Simulation summary

hybrid DFT (HSE06) gives ZnGe2P2Se2 (Pm) a computed least direct gap of 0.56 eV.
DFT (r2SCAN) gives GaSn8Ge (I-4) a density of 5.56 g/cm³, an energy above competing phases of 31 meV/atom, a cohesive energy of 3.25 eV/atom and a states at Fermi level of 0.26 per eV per atom.